DFT results

## La2Au6Al in P-3m1, +1.6% strain applied along the [0001] axis
LDA results
density of states within about 0.2 eV of the Fermi level: 0.452 states/eV per atom

## UNiP2 in P4/nmm
PBEsol results
density of states within about 0.2 eV of the Fermi level: 1.290 states/eV per atom
spin polarisation near the Fermi level: 63.89 %
largest spin moment on one atom: 1.070 μB

## In3B2SbAs4 in Imm2, -3.6% strain applied along the [100] axis
PBEsol results
density of states within about 0.2 eV of the Fermi level: 0.194 states/eV per atom
uniaxial stress, positive in tension: -2.822 GPa

## TiRh5Ni2 in I4/mmm, on the lattice of MnRh5Ni2
PBEsol results
density of states within about 0.2 eV of the Fermi level: 1.265 states/eV per atom

## SnPbAs2 in R3m, [11-20]–[1-100] shear strain: +3.6%
rVV10 results
density of states within about 0.2 eV of the Fermi level: 0.556 states/eV per atom
mean Fermi velocity: 6.729 10⁵ m/s
energy relative to the unstrained cell: 2.499 meV/atom
shear stress: 0.792 GPa

## L12 TaCo3, +3% strain applied along the [111] axis
rMS-RPBEl results
density of states within about 0.2 eV of the Fermi level: 0.679 states/eV per atom
mean Fermi velocity: 2.944 10⁵ m/s
energy relative to the unstrained cell: 14.26 meV/atom
uniaxial stress, positive in tension: 12.96 GPa

## Ti4CrN4 in I4/m, +3.6% biaxial strain in the (001) plane
HISS results
density of states within about 0.2 eV of the Fermi level: 0.279 states/eV per atom
spin polarisation near the Fermi level: 14.23 %
largest spin moment on one atom: 3.031 μB
energy relative to the unstrained cell: 33.92 meV/atom
mean in-plane stress, positive in tension: 13.64 GPa

## TaPd2Cu in P4/mmm, cell parameters taken from TaAu2Cu
r2SCAN results
density of states within about 0.2 eV of the Fermi level: 0.580 states/eV per atom
mean Fermi velocity: 4.607 10⁵ m/s

## AuNi2InSn4 in P-3m1, -1% (11-20) biaxial strain
PBEsol results
density of states within about 0.2 eV of the Fermi level: 0.404 states/eV per atom
energy relative to the unstrained cell: 1.799 meV/atom
mean in-plane stress, positive in tension: -1.489 GPa

## LaPtAlO6 in P312, -1% (10-10) biaxial strain
r2SCAN results
density of states within about 0.2 eV of the Fermi level: 0.882 states/eV per atom
energy relative to the unstrained cell: 1.854 meV/atom
mean in-plane stress, positive in tension: -2.158 GPa

## CeIrAl4Ga2 in P4/mmm, [110]–[001] shear strain: +6.75%
vdW-DF2 results
density of states within about 0.2 eV of the Fermi level: 1.278 states/eV per atom
energy relative to the unstrained cell: 13.22 meV/atom
shear stress: 3.131 GPa

## MgIrLi2 in F-43m
LDA results
density of states within about 0.2 eV of the Fermi level: 0.311 states/eV per atom
shear modulus (Hill average): 29.07 GPa
Young's modulus (Hill average): 77.89 GPa
energy relative to the I4/mmm structure: -36.77 meV/atom
Poisson's ratio (Hill average): 0.340

## TiCrAlC in P-3m1
optB88-vdW results
density of states within about 0.2 eV of the Fermi level: 0.473 states/eV per atom

## CuPd5Cd2 in I4/mmm, cell parameters taken from AgPd5Cd2
WC results
density of states within about 0.2 eV of the Fermi level: 0.664 states/eV per atom

## Ta3Cr2Rh in P4/mmm
MS-PBEl results
density of states within about 0.2 eV of the Fermi level: 0.594 states/eV per atom

## FeRhPdGa in F-43m
PBEsol+SOC results
density of states within about 0.2 eV of the Fermi level: 0.991 states/eV per atom
largest spin moment on one atom: 3.023 μB
largest orbital moment on one atom, in size: 0.084 μB